DFT results

Compound & Space group & Functional & Birefringence & Refractive index & expt. \\
\hline
CsAsF4 & P21 & PBE0, of the electrons alone, at long wavelengths & 0.057 & 1.427 & - \\
LiNbO3-type ZnSnO3 & - & r2SCAN, of the electrons alone, at long wavelengths & 0.035 & 2.081 & - \\
BaZnGeSe4 & Ama2 & r2SCAN, of the electrons alone, at long wavelengths & 0.231 & 2.355 & - \\
gamma-LiFeO2 & I41/amd & HSE06, on the structure from r2SCAN+U, of the electrons alone, at long wavelengths & 0.134 & 2.249 & LiFeO2 (phase not stated): refractive index 2.14 (at 589 nm) \\
Ba(SCN)Cl & P21/m & r2SCANh, of the electrons alone, at long wavelengths & 0.290 & 1.776 & - \\
BiAsO4 & P21/c & HSE06, of the electrons alone, at long wavelengths & 0.100 & 2.052 & refractive index 2.2 (rooseveltite, at 589 nm) \\
Sr6CdSn(BO3)6 & R-3 & r2SCANh, of the electrons alone, at long wavelengths & 0.020 & 1.730 & - \\
CuMg2GaS4 & Pmn21 & B3LYP, of the electrons alone, at long wavelengths & 0.051 & 2.166 & - \\
LiCa2FeN2 & P42/mnm & HSE06, on the structure from r2SCAN, of the electrons alone, at long wavelengths & 0.012 & 2.511 & - \\
In2AlN3 & Cmc21 & r2SCANh, of the electrons alone, at long wavelengths & 0.022 & 2.385 & - \\
Ca3Al2O6 & R-3 & PBE0, of the electrons alone, at long wavelengths & 0.014 & 1.697 & Ca3Al2O6 (phase not stated): refractive index 1.71 (at 589 nm, cubic) \\
SrCd3O4 & Cmmm & r2SCAN0, of the electrons alone, at long wavelengths & 0.017 & 2.086 & - \\
Y3AlO6 & Cmc21 & r2SCAN0, of the electrons alone, at long wavelengths & 0.018 & 1.839 & - \\
ordered Mg0.5Cd0.5O & R-3m & HSEsol, of the electrons alone, at long wavelengths & 0.024 & 1.990 & - \\
rhombohedral double perovskite Ba2BiSbO6 & - & r2SCANh, of the electrons alone, at long wavelengths & 0.030 & 2.155 & - \\
HfSnSi4O12 & C2/c & r2SCAN, of the electrons alone, at long wavelengths & 0.047 & 1.696 & - \\